DFT results

Compound; Space group; Case; Theory; Result
La3Fe2Sb6; Cmme; -; DFT-r2SCAN; formation energy per atom -0.80 eV atom⁻¹
NbMoN3; Cmcm; (041) surface; DFT-r2SCAN; surface energy per unit area 1.37 J/m2
Na2Si7As6; P21/m; -; r2SCAN+rVV10; K_0 35 GPa
RuOs; Pmma; -; DFT-r2SCAN; magnetic moment per atom 0.00 μB per atom
TaSbO5; P21/c; (21-1) surface plane; DFT-r2SCAN; surface energy per unit area 1.37 J/m2
Ni2PdIrO8; Cmm2; -; DFT-r2SCAN; volume 9.8 Å^3/atom
LiFeIr3Al; P3m1; (11-20) surface plane; DFT-r2SCAN; surface energy per unit area 2.41 J/m2
AgRhS2; R3m; -; DFT-HSE06; calculated electronic band gap 1.60 eV